Simulation summary

Task: estimate the transition-state theory on CCSD(T)//PBE0-D3(BJ) result for the gas-phase reaction SiH3(NEt2) + H2O → SiH3(OH) + HNEt2 (remark: not checked against measurements; the barrier from the reactants' complex may be much higher).
Answer: decadic logarithm of the rate per molecule (s⁻¹) at T = 200 °C with 100 Pa of the co-reactant -6.3, decadic logarithm of the rate per molecule (s⁻¹) at T = 300 °C with 100 Pa of the co-reactant -4.9 and decadic logarithm of the rate per molecule (s⁻¹) at T = 400 °C with 100 Pa of the co-reactant -3.9